Calculated properties

Task: estimate the PBEsol result for HfNbN2 (Pmmn).
Answer: lattice constant a 3.030 Å, lattice constant b 5.444 Å, lattice constant c 5.265 Å, density 11.45 g/cm³, mean distance to the nearest neighbour 2.210 Å and shortest distance between two atoms 2.206 Å

Task: estimate the PBE result for tin at the aluminum position (site 1 of 3) in In2GaAl3N6 (Cm) (substitution level 1/9).
Answer: lattice constant a 12.23 Å, lattice constant b 3.302 Å, lattice constant c 7.891 Å, mean distance from the doped site to its 4 nearest neighbours 2.102 Å and change in volume per atom 2.990 %

Task: estimate the PBEsol result for scandium at the zirconium position in Zr3CN (R-3) (substitution level 1/18).
Answer: lattice constant a 5.647 Å, lattice constant c 15.81 Å, mean distance from the doped site to its 4 nearest neighbours 2.288 Å and change in volume per atom -0.171 %

Task: estimate the PBE result for L12 Ni3Fe (Pm-3m).
Answer: lattice constant a 3.543 Å, density 8.657 g/cm³, mean distance to the nearest neighbour 2.506 Å and shortest distance between two atoms 2.506 Å
When Ni3Fe (Pm-3m) is measured, a = 3.55 Å (cP4).

Task: estimate the PBEsol result for MgO (Fm-3m).
Answer: lattice constant a 4.218 Å, density 3.567 g/cm³, mean distance to the nearest neighbour 2.109 Å and mean distance from Mg to its 6 nearest neighbours 2.109 Å
As measured, MgO (Fm-3m) has a = 4.211 Å (periclase, powder, from nitrate calcined at 700 C, 90 nm crystallites) and a density of 3.58 g/cm³ (magnesia).

Q: What does PBEsol give for TiPdSi2 (Pmc2_1)?
A: The lattice constant a is 3.728 Å, the lattice constant b is 4.756 Å and the lattice constant c is 6.524 Å.

Task: estimate the r²SCAN+D3(BJ) result for InGa3Se3S (P3m1).
Answer: lattice constant a 3.770 Å and lattice constant c 16.18 Å

Q: What does PBEsol give for Sb substituting for Sn in SnSi5C6 (Cm) (1 in 4)?
A: The lattice constant a is 16.42 Å, the lattice constant b is 3.154 Å, the lattice constant c is 5.480 Å, the mean distance from the doped site to its 4 nearest neighbours is 2.063 Å and the change in volume per atom is -0.222 %.

Task: estimate the r2SCAN result for C substituting for N in YN (P63/mmc) (1 in 24).
Answer: lattice constant a 4.033 Å, lattice constant c 4.897 Å, mean distance from the doped site to its 5 nearest neighbours 2.432 Å and change in volume per atom 0.549 %

Q: What does PBEsol give for aluminum at the tin position in MoSnSi (P3_212) (Al doping level: 11.1%)?
A: The lattice constant a is 4.902 Å, the lattice constant c is 6.933 Å, the mean distance from the doped site to its 10 nearest neighbours is 2.696 Å and the change in volume per atom is -1.353 %.

Task: estimate the PBE result for silicon at the antimony position in A15 Ta3Sb (substitution level 1/8).
Answer: lattice constant a 5.280 Å, mean distance from the doped site to its 12 nearest neighbours 2.885 Å and change in volume per atom -1.118 %

Task: estimate the LDA result for Sr2MoCrO6 (P4/mmm) (remark: not the ground state).
Answer: lattice constant a 3.868 Å, lattice constant c 7.635 Å, density 6.095 g/cm³, mean distance to the nearest neighbour 2.053 Å and mean distance from Mo to its 6 nearest neighbours 1.933 Å

Task: estimate the LDA result for HfTaC2 (R-3m).
Answer: lattice constant a 3.174 Å and lattice constant c 15.61 Å

Q: What does PBE give for InAlO3 (R3c)?
A: The lattice constant a is 5.197 Å, the lattice constant c is 13.52 Å, the density is 5.981 g/cm³, the mean distance to the nearest neighbour is 1.950 Å and the shortest distance between two atoms is 1.906 Å.

Task: estimate the PBEsol result for AlGaAs2 (P3m1).
Answer: lattice constant a 3.996 Å, lattice constant c 6.579 Å, density 4.500 g/cm³, mean distance to the nearest neighbour 2.451 Å and mean distance from Al to its 4 nearest neighbours 2.453 Å

Task: estimate the PBE result for ZrRe2 (P6_3/mmc).
Answer: lattice constant a 5.292 Å and lattice constant c 8.671 Å
As measured, it has a = 5.25, c = 8.58 Å (MgZn2 type (C14)).